Calculated properties

Crystal	Method	Remark	Log10 of the rate constant in cm³ molecule⁻¹ s⁻¹ (100 °C, high-pressure limit)	Log10 of the rate constant in cm³ molecule⁻¹ s⁻¹ (200 °C, high-pressure limit)	Log10 of the rate constant in cm³ molecule⁻¹ s⁻¹ (300 °C, high-pressure limit)	Log10 of the rate constant in cm³ molecule⁻¹ s⁻¹ (400 °C, high-pressure limit)
gas-phase protolysis InCp + CH3C(O)OH → In(CH3C(O)O) + CpH	transition-state theory with Eckart tunneling on PW6B95-D3(BJ)//ωB97X-D3(BJ)	the same calculation in ωB97M-V missed its lab check on rates	-21.0	-19.6	-18.7	-18.0